HISS gives CCoCrFeY [Pmmm] (-3% isotropic strain within the (001) plane) a density of electronic states g(E) within roughly 0.2 eV on either side of the Fermi level of 0.278 states/eV per atom, a spin polarization P close to the Fermi level of -40.13 % and a largest atomic spin magnetic moment of 2.747 μ_B.
DFT (LDA) gives ordered Ta0.5Nb0.5RuCo [Imm2] a density of electronic states g(E) within roughly 0.2 eV on either side of the Fermi level of 1.361 states/eV per atom.
DFT-HSE06 gives Cu2La3Zn4 [C2/m] a density of electronic states g(E) within roughly 0.2 eV on either side of the Fermi level of 0.673 states/eV per atom.
DFT-r2SCAN gives NiSiZr [P-62m] a density of electronic states g(E) within roughly 0.2 eV on either side of the Fermi level of 0.492 states/eV per atom.
vdW-DF2 gives Ag2Co2In3Sb3 [P3m1] (8 GPa) a density of electronic states g(E) within roughly 0.2 eV on either side of the Fermi level of 0.604 states/eV per atom.
DFT-r2SCAN gives CuGe2MnSr [I-4m2] (+1% axial strain in the [001] direction) a density of electronic states g(E) within roughly 0.2 eV on either side of the Fermi level of 0.244 states/eV per atom, a spin polarization P close to the Fermi level of 36.66 %, a largest atomic spin magnetic moment of 3.920 μ_B, an orbital contribution to the magnetic moment of the most magnetic element of 0.012 μ_B, an energy relative to the unstrained structure of 0.647 meV per atom and a longitudinal stress in uniaxial tension (+) or compression (−) of 0.993 GPa.
DFT-HSE06 gives Y4Zn4AlPb [P4/m] (-0.8% biaxial strain in the (100) plane) a density of electronic states g(E) within roughly 0.2 eV on either side of the Fermi level of 0.396 states/eV per atom, an energy relative to the unstrained structure of 1.393 meV per atom and a mean biaxial stress (tension positive) of -1.188 GPa.
DFT-r2SCAN gives CCa2IrZn [P4/mmm] (20 GPa) a density of electronic states g(E) within roughly 0.2 eV on either side of the Fermi level of 0.419 states/eV per atom.